- C-type dysprosium oxide, C substituting for Dy, Wyckoff 24d, CN = 6 (O), d_avg = 2.28 Å: DFT (r2SCAN) Bader charge of the C atom (defect charge -3) -0.15 e
- rhombohedral Bi2Se3 [R-3m], C(i): r2SCAN+rVV10 Bader charge of the C atom (defect charge +4) -0.60 e, Bader charge of the C atom (defect charge +3) -0.61 e, Bader charge of the C atom (defect charge +2) -0.88 e, Bader charge of the C atom (defect charge +1) -0.97 e, Bader charge of the C atom (defect charge 0) -1.04 e, Bader charge of the C atom (defect charge -2) -1.13 e
- C_N in an amorphous HfO2/amorphous SiO2 stack between TiN(001) electrodes with 1.7 excess O per nm², in the electrode's outer plane at interface 1 (with the amorphous HfO2), at a site bonded to 5 Ti, 8.6×10¹³ per cm²: hybrid DFT (HSE06) (remark: one site in one model) Bader charge of the C atom -1.79 e
- InAlP2 [P-4m2], interstitial C: DFT (r2SCAN) Bader charge of the C atom (defect charge +2) -2.00 e, Bader charge of the C atom (defect charge +1) -2.04 e, Bader charge of the C atom (defect charge -1) -2.08 e